tetragonal BaCaMnCoO5 in I4/mmm, No. 139 by N12 (remark: doubtful: it includes the strain energy of another functional's geometry) => BaCaMn2O5–BaCaCo2O5 mixing energy (P4/mmm endmembers as reference) -19.96 meV/atom